First-principles data

[r2SCAN] SrIrO4 (P21/c): maximum magnetic moment on an individual atom = 0.91 μ_B, magnetisation μ0M = 0.00 T, energy of the lowest non-ferromagnetic order relative to the ferromagnetic state = -208.3 meV per magnetic atom
[r2SCAN] Cd2TeS (Pmc21, orthorhombic): volume per atom = 30.0 Å^3/atom
[r2SCAN] ZrTaN2 (10-11) (P63/mmc, hexagonal): workfunction = 3.04 eV
[r2SCAN] Zr6SiBr8Cl4 (P-1, triclinic): volume per atom = 27.4 Å^3/atom
[HSE06] Cs2Mg25H52 (I-42m, tetragonal): calculated Eg^dir = 4.53 eV
[HSE06+D3] TaB17N18 (Cm): volume per atom = 9.1 Å^3/atom
[r2SCAN] BaMn3Co8Si3P2 (P4/mmm, tetragonal): ρ_calc = 6.85 g cm⁻³, decomposition energy ΔEd (compound minus competing phases) = 24 meV atom⁻¹, cohesive energy Ec = 4.71 eV per atom, density of states at the Fermi level = 0.39 per eV per atom
[r2SCAN] SrO (R3m, rhombohedral): calculated band-gap energy = 3.74 eV [observed: SrO (Fm-3m): band gap = 5.8 eV]